Calculated properties

Q: What does r2SCAN+rVV10 give for a neutral Al vacancy in AlSc4N5 (space group R-3m) (40-atom cell) (remark: doubtful: the moment doesn't fit the electron count, so bands are partly filled on this k-mesh)?
A: The net magnetic moment of the simulation cell (spin only) is 2.596 Bohr magnetons and the largest local magnetic moment (spin contribution) is 0.320 Bohr magnetons.

Q: What does DFT-LDA give for titanium replacing scandium in InScN2 (space group R-3m) (1/7 substitution) (remark: doubtful)?
A: The net magnetic moment of the simulation cell (spin only) is 0.333 Bohr magnetons and the largest local magnetic moment (spin contribution) is 0.177 Bohr magnetons.

Q: What does rev-vdW-DF2 give for tin replacing aluminum (site 5 of 8) in Al8Se5S3 (space group P3m1) (1/24 substitution) (remark: doubtful)?
A: The net magnetic moment of the simulation cell (spin only) is 0.369 Bohr magnetons and the largest local magnetic moment (spin contribution) is 0.029 Bohr magnetons.

Task: estimate the DFT (PBE) result for copper replacing magnesium in Cd3MgS4 (space group R3m) (1/4 substitution) (remark: doubtful).
Answer: net magnetic moment of the simulation cell (spin only) 0.949 Bohr magnetons

Q: What does DFT (PBEsol) give for Zn substituting for Cu (site 4 of 4) in CuI (space group R3m) (25% Zn) (remark: doubtful: the moment doesn't fit the electron count, so bands are partly filled on this k-mesh)?
A: The net magnetic moment of the simulation cell (spin only) is 0.755 Bohr magnetons and the largest local magnetic moment (spin contribution) is 0.201 Bohr magnetons.

Q: What does DFT (PBEsol) give for a neutral gallium-site vacancy in 3C-GaP (supercell size: 32 atoms) (remark: doubtful: the moment doesn't fit the electron count, so bands are partly filled on this k-mesh)?
A: The net magnetic moment of the simulation cell (spin only) is 1.889 Bohr magnetons and the largest local magnetic moment (spin contribution) is 0.163 Bohr magnetons.

Q: What does DFT (PBE) give for zinc replacing aluminum in AlScInN3 (space group P3m1) (1/4 substitution) (remark: doubtful)?
A: The net magnetic moment of the simulation cell (spin only) is 0.411 Bohr magnetons and the largest local magnetic moment (spin contribution) is 0.029 Bohr magnetons.

Q: What does DFT (PBE) give for a neutral indium-site vacancy in In2Sc3N5 (space group R-3m) (supercell size: 30 atoms) (remark: doubtful)?
A: The net magnetic moment of the simulation cell (spin only) is 0.011 Bohr magnetons and the largest local magnetic moment (spin contribution) is 0.001 Bohr magnetons.

Q: What does PBE+D4 give for nitrogen replacing oxygen in LaOH (space group P4/nmm) (6.25% N-doped)?
A: The net magnetic moment of the simulation cell (spin only) is 1 Bohr magnetons and the largest local magnetic moment (spin contribution) is 0.726 Bohr magnetons.

Q: What does PBE+D3(BJ) give for As substituting for S in Na3AuS2 (space group R-3c) (25% As)?
A: The net magnetic moment of the simulation cell (spin only) is 1 Bohr magnetons and the largest local magnetic moment (spin contribution) is 0.234 Bohr magnetons.

Q: What does DFT-LDA give for arsenic replacing selenium in VSe2 (space group P-3m1) (1/18 substitution) (remark: doubtful)?
A: The net magnetic moment of the simulation cell (spin only) is 0.337 Bohr magnetons.

Task: estimate the revPBE result for a neutral Zr vacancy in HfZrO4 (space group I41/a) (24-atom cell).
Answer: net magnetic moment of the simulation cell (spin only) 4 Bohr magnetons and largest local magnetic moment (spin contribution) 0.707 Bohr magnetons